Formula  Symmetry  Case  Method  Remark  Result
Ni2Si  Pnma  free-standing 0.49 nm thick (100) film, 12 atomic layers, both faces Ni-terminated and cut 0.63 Å above the next Ni layer  PBEsol on rescaled r2SCAN geometries  not checked against measurements  excess energy over the bulk crystal (0 K) 0.569 eV/atom; excess energy per nominal surface area (0 K) 2.12 J/m²
cubic niobium  #229  isolated [110] nanowire with a diameter of 0.45 nm, made, 4 atoms per repeat  DFT-r2SCAN  not checked against measurements; magnetic here, unlike the bulk, perhaps spuriously  excess energy over the bulk crystal (0 K) 2.583 eV/atom; excess energy per nominal surface area (0 K) 2.52 J/m²
tetragonal tungsten disilicide  #139  isolated [110] nanowire with a diameter of 0.58 nm, made, 9 atoms per repeat, as W3Si6  PBEsol on rescaled r2SCAN geometries  not checked against measurements; partly reconstructed from the ideal cut  excess energy over the bulk crystal (0 K) 1.394 eV/atom; excess energy per nominal surface area (0 K) 2.42 J/m²
cubic titanium nitride  #225  freestanding 1.91 nm (100) film, 9 atomic layers  RPBE on rescaled r2SCAN geometries  not checked against measurements  excess energy over the bulk crystal (0 K) 0.064 eV/atom; excess energy per nominal surface area (0 K) 1.01 J/m²
tetragonal tantalum arsenide  #109  isolated [100] nanowire with a diameter of 0.44 nm, made, 3 atoms per repeat, as TaAs2  RPBE on rescaled r2SCAN geometries  not checked against measurements; the relaxation wasn't fully converged  excess energy over the bulk crystal (0 K, surplus atoms referred to grey As) 1.238 eV/atom; excess energy per nominal surface area (0 K, surplus atoms referred to grey As) 1.23 J/m²
hexagonal molybdenum phosphide  #187  isolated [10-10] nanowire with a diameter of 0.81 nm, made, 20 atoms per repeat, as Mo10P10  PBEsol on rescaled r2SCAN geometries  not checked against measurements; partly reconstructed from the ideal cut  excess energy over the bulk crystal (0 K) 1.180 eV/atom; excess energy per nominal surface area (0 K) 2.69 J/m²
cubic tungsten  #229  freestanding 1.19 nm (111) film, 13 atomic layers  PBEsol on rescaled r2SCAN geometries  not checked against measurements  excess energy over the bulk crystal (0 K) 0.647 eV/atom; excess energy per nominal surface area (0 K) 3.91 J/m²
cubic ruthenium aluminide  #221  isolated [110] nanowire with a diameter of 0.57 nm, made, 8 atoms per repeat, as Al4Ru4  PBEsol on rescaled r2SCAN geometries  not checked against measurements  excess energy over the bulk crystal (0 K) 1.698 eV/atom; excess energy per nominal surface area (0 K) 2.91 J/m²
IrAl  Pm-3m  free-standing 0.81 nm diameter [111] nanowire, 20 atoms per repeat, as Al10Ir10  DFT-r2SCAN  not checked against measurements  excess energy over the bulk crystal (0 K) 1.101 eV/atom; excess energy per nominal surface area (0 K) 2.67 J/m²
cubic cobalt monosilicide  #198  freestanding 0.44 nm (100) film, 8 atomic layers, both faces Co/Si-terminated and cut 0.87 Å above the next Co/Si layer  RPBE on rescaled r2SCAN geometries  not checked against measurements; the relaxation wasn't fully converged  excess energy over the bulk crystal (0 K) 0.528 eV/atom; excess energy per nominal surface area (0 K) 1.70 J/m²
RhAl  Pm-3m  free-standing 1.84 nm diameter [100] nanowire, 60 atoms per repeat, as Al30Rh30  RPBE on rescaled r2SCAN geometries  not checked against measurements  excess energy over the bulk crystal (0 K) 0.352 eV/atom; excess energy per nominal surface area (0 K) 1.91 J/m²
orthorhombic nickel monosilicide  #62  freestanding 0.56 nm (001) film, 8 atomic layers, both faces Si-terminated and cut 0.59 Å above the next Ni layer  RPBE on rescaled r2SCAN geometries  not checked against measurements  excess energy over the bulk crystal (0 K) 0.450 eV/atom; excess energy per nominal surface area (0 K) 1.64 J/m²